Within HSE06 hybrid DFT, Mg2CdZn2Se5 (space group I-4m2) is found to have a lattice parameter along the a axis of 4.153 Å, a unit cell dimension c of 29.55 Å, a ρ of 4.474 g/cm^3, a mean NN distance of 2.533 Å, a shortest Mg–X distance (X in the first shell) of 2.559 Å and a longest Mg–X distance (X = first-shell neighbor) of 2.566 Å. Within r2SCAN meta-GGA, AlGaNAs (space group Pmm2) (Pmm2 order with 44% unlike pairs) is found to have a lattice parameter along the a axis of 3.559 Å, a unit cell dimension b of 3.589 Å, a unit cell dimension c of 15.08 Å, a ρ of 4.801 g/cm^3 and a mean NN distance of 2.105 Å. ScMn2Ge4 (space group I4/mmm) was studied in r2SCAN meta-GGA, where its lattice parameter along the a axis equals 6.536 Å, its unit cell dimension c equals 5.418 Å and its average distance from the Ge site to its 9 nearest neighbors equals 2.733 Å. Within r2SCAN meta-GGA, HfCoGa2 (space group Cmcm) (+2% biaxial strain in the (100) plane) is found to have a lattice parameter along the a axis of 3.916 Å, a unit cell dimension b of 9.589 Å, a unit cell dimension c of 6.478 Å, a ρ of 10.29 g/cm^3, a mean NN distance of 2.503 Å and a shortest Co–X distance (X in the first shell) of 2.428 Å. Within HSE06 hybrid DFT, ordered Mg0.4Hg0.6Te (space group I-4m2) (+0.8% biaxial strain in the (001) plane) is found to have a lattice parameter along the a axis of 4.664 Å, a unit cell dimension c of 32.06 Å, a ρ of 6.136 g/cm^3, a mean NN distance of 2.819 Å, a shortest Te–X distance (X in the first shell) of 2.802 Å and a longest Te–X distance (X = first-shell neighbor) of 2.851 Å. Within r2SCAN meta-GGA, MgTiPt6 (space group P4/mmm) is found to have a lattice parameter along the a axis of 3.928 Å, a unit cell dimension c of 7.822 Å, a ρ of 17.10 g/cm^3 and a mean NN distance of 2.752 Å. WSSe (space group P3m1) was studied in r2SCAN+D3(BJ), where its lattice parameter along the a axis equals 3.232 Å, its unit cell dimension c equals 25.46 Å, its ρ equals 8.503 g/cm^3 and its mean NN distance equals 2.459 Å. CdZn5Se4Te2 (space group P31m) (+0.8% biaxial strain in the (0001) plane) was studied in HSE06 hybrid DFT, where its lattice parameter along the a axis equals 7.294 Å, its unit cell dimension c equals 6.832 Å, its ρ equals 5.330 g/cm^3, its mean NN distance equals 2.525 Å, its shortest Se–X distance (X in the first shell) equals 2.473 Å and its longest Se–X distance (X = first-shell neighbor) equals 2.688 Å. Within GGA-PBEsol, Os4FeGa5 (space group P4/mmm) (+0.8% biaxial strain in the (110) plane) is found to have a lattice parameter along the a axis of 3.002 Å, a unit cell dimension c of 14.94 Å, a ρ of 14.37 g/cm^3, a mean NN distance of 2.574 Å, a shortest Fe–X distance (X in the first shell) of 2.518 Å and a longest Fe–X distance (X = first-shell neighbor) of 2.543 Å. Mg2Zn3Se3Te2 (space group Cm) was studied in HSE06 hybrid DFT, where its lattice parameter along the a axis equals 14.05 Å, its unit cell dimension b equals 4.224 Å, its unit cell dimension c equals 10.40 Å, its ρ equals 4.570 g/cm^3, its mean NN distance equals 2.531 Å and its lattice angle β of the conventional cell equals 119.8 degrees. Cu7PtAu (space group Imm2) was studied in r2SCAN meta-GGA, where its lattice parameter along the a axis equals 2.723 Å, its unit cell dimension b equals 7.902 Å, its unit cell dimension c equals 10.64 Å, its ρ equals 12.14 g/cm^3, its mean NN distance equals 2.535 Å and its shortest Au–X distance (X in the first shell) equals 2.641 Å. MgAg2SnTe4 (space group C2) was studied in HSE06 hybrid DFT, where its lattice parameter along the a axis equals 9.198 Å, its unit cell dimension b equals 12.75 Å, its unit cell dimension c equals 6.504 Å, its ρ equals 5.351 g/cm^3 and its mean NN distance equals 2.786 Å. Within GGA-PBEsol, FeNi2Ga (space group P4/mmm) (at 7.5 GPa) is found to have a lattice parameter along the a axis of 3.526 Å, a unit cell dimension c of 3.505 Å, a ρ of 9.255 g/cm^3, a mean NN distance of 2.486 Å, a shortest Ga–X distance (X in the first shell) of 2.486 Å and a longest Ga–X distance (X = first-shell neighbor) of 2.494 Å. Within r2SCAN meta-GGA, CoCu4Al7 (space group Cmm2) (at 16 GPa) is found to have a lattice parameter along the a axis of 4.508 Å, a unit cell dimension b of 8.093 Å, a unit cell dimension c of 8.167 Å, a ρ of 5.596 g/cm^3 and a mean NN distance of 2.335 Å. C5H10N2Te2 (space group C2/c) (at 4 GPa) was studied in r2SCAN+D3(BJ), where its lattice parameter along the a axis equals 9.960 Å, its unit cell dimension b equals 9.123 Å, its unit cell dimension c equals 7.480 Å, its ρ equals 3.454 g/cm^3, its mean NN distance equals 1.239 Å and its shortest Te–X distance (X in the first shell) equals 2.210 Å. Pb6Cd4Se4TeS5 (space group Pm) was studied in HSE06 hybrid DFT, where its lattice parameter along the a axis equals 7.307 Å, its unit cell dimension b equals 4.159 Å, its unit cell dimension c equals 17.26 Å, its ρ equals 7.353 g/cm^3, its mean NN distance equals 2.861 Å and its lattice angle β of the conventional cell equals 98.67 degrees.